Calculated properties

formula & system & functional & result \\
\hline
IrF6 + CH3CH2OH → Ir(CH3CH2O)F5 + HF protolysis transition state in the gas phase & quartet path & ωB97X-D3(BJ) & interatomic distance R(H-F) of the incipient bond 0.94 Å; H–F Mayer bond order (forming bond) 0.90 \\
post-reaction complex of the gas-phase protolysis ZrF4 + HBr → ZrBrF3 + HF & singlet state & ωB97X-D3(BJ) & H-F bond distance (bond that forms during the reaction) 0.95 Å; Mayer bond index of the H-F bond that the reaction creates 0.88 \\
TS of the addition reaction MoO2Cl2(g) + HF(g) → MoO(OH)Cl2F(g) & along the singlet reaction coordinate & ωB97X-D3(BJ) & d(H–F) of the breaking bond 1.29 Å; Mayer bond order of the breaking H–F bond 0.33; interatomic distance R(Mo-F) of the incipient bond 2.19 Å; Mo–F Mayer bond order (forming bond) 0.43; interatomic distance R(H-O) of the incipient bond 1.13 Å; H–O Mayer bond order (forming bond) 0.59 \\